Simulation summary

r2SCAN+rVV10 predicts that the reaction WF6 → WF5* + F* (dissociative adsorption) on adsorbate-free monoclinic WO3(001) (1.08 nm² surface cell) has a d_W-O (new bond, final state) of 1.88 angstrom and a d_F-W (new bond, final state) of 1.91 angstrom.